Simulation summary

Sn2InGeTe (P-3m1) by HSE06 hybrid DFT → theoretical bandgap 0.00 eV
La2O3Te (Cc) by r2SCAN+rVV10 → volume per atom 19.4 A^3/atom
Ga3MnMg2 (Cmcm) by r2SCAN meta-GGA → largest atom-resolved magnetic moment 3.17 μB, net magnetization 0.00 T, absolute value of the spin polarization at EF 0.0 %, ferromagnetic stabilization energy relative to the lowest competing magnetic order -54 meV per magnetic atom
Pt3Pd3Fe2 (Pmmm) by r2SCAN meta-GGA → volume per atom 14.5 A^3/atom
MoWH2Br4 (C2/m) by r2SCAN+U → ΔEf -0.38 eV per atom
ZnO2H2 (Cmc21) by r2SCAN+rVV10 → ΔEf -1.27 eV per atom [measured: ZnO2H2 (P212121): formation enthalpy = -641.9 kJ/mol (single crystal, 298 K)]
B19 CdAu (Pmma), (001) face by r2SCAN meta-GGA → surface energy γ 0.74 J/m²
Ni2V4O13 (P-1) by r2SCAN+U (remark: the magnetic order is undecided) → largest atom-resolved magnetic moment 1.13 μB, net magnetization 0.09 T, ferromagnetic stabilization energy relative to the lowest competing magnetic order 0.1 meV per magnetic atom
CaBe2N2 (I4/mcm) by r2SCAN meta-GGA → volume per atom 10.6 A^3/atom
PdFeCl6 (C2) by r2SCAN+U+rVV10 → theoretical minimum direct energy gap 0.81 eV
NbRbF6 (Fm-3m) by r2SCAN meta-GGA → ΔEf -3.39 eV per atom
MoAlO4 (C2/m) by HSE06 hybrid DFT → theoretical minimum direct energy gap 2.24 eV
ZnNiFeV (F-43m) by r2SCAN meta-GGA → D_calc 8.09 g/cc, decomposition energy (negative if stable) 103 meV atom⁻¹, cohesive energy Ec 3.95 eV per atom, DOS at the Fermi level 0.54 per eV per atom
Al2NbSc (I4/mmm) by GGA-PBE → magnetic moment 0.00 μ_B/atom
Al2SiO5 (C2/c) by GGA-PBE → ΔEf -2.81 eV per atom [measured: Al2SiO5 (sillimanite, Pnma): formation enthalpy = -2585.8 kJ/mol (298.15 K)]
FeBaON (P31) by r2SCAN linear response, Monte Carlo → Néel point calculated by the linear-response method 1194 K